We ran r2SCAN+rVV10 with HSE06 band edges on the Sr-terminated SrSnO₃(010)/Ag(111) interface and found that its electron injection barrier is 1.03 eV.

When a Mg/ZnS(001) Schottky junction is calculated with r2SCAN with HSE06 band edges (remark: this method failed a lab check: a barrier's change between two contacts on one III–V crystal; this method failed a lab check: a barrier's change between two nitrides or other such compounds on Si or Ge), the electron injection barrier is 1.16 eV and the hole injection barrier is 2.20 eV. When Mg on ZnS is measured, the Schottky barrier for electrons is 0.82 eV (300 K, n-type).

We ran r2SCAN+rVV10 with HSE06 band edges on an orthorhombic Hf₃AlN(001)/tetragonal CuGaTe₂(103) stack (remark: this method failed a lab check: a barrier's change between two metals on one substrate) and found that its electron injection barrier is 0.597 eV and its hole injection barrier is 0.603 eV.

When P63/mmc Nb2AlC(0001) on P6322 CaTa4O11(10-12) is calculated with r2SCAN+rVV10 with HSE06 band edges (remark: this method failed a lab check: a barrier's change between two metals on one substrate), the electron injection barrier is 0.989 eV and the hole injection barrier is 3.96 eV.

We ran r2SCAN+rVV10 with HSE06 band edges on the Si-terminated La₂SiO₅(010)/Pt(111) interface and found that its electron injection barrier is 3.19 eV.

We ran r2SCAN+rVV10 with HSE06 band edges on an orthorhombic V₂B₃(010)/tetragonal Ba₂HfS₄(001) stack (remark: this method failed a lab check: a barrier's change between two metals on one substrate) and found that its electron injection barrier is -0.359 eV and its hole injection barrier is 1.98 eV.

When monolayer α-In2Se3 (octahedral In down) on RuAl(110) is calculated with r2SCAN+rVV10 with HSE06 band edges (remark: the sheet didn't stay whole; this method failed a lab check: a barrier's change between two contacts, against spectra), the electron injection barrier is -0.272 eV and the hole injection barrier is 1.81 eV.

We ran r2SCAN with HSE06 band edges on a NbC/BeTe(001) Schottky junction (remark: this method failed a lab check: a barrier's change between two contacts on one III–V crystal; this method failed a lab check: a barrier's change between two nitrides or other such compounds on Si or Ge) and found that its electron injection barrier is 1.32 eV and its hole injection barrier is 1.09 eV.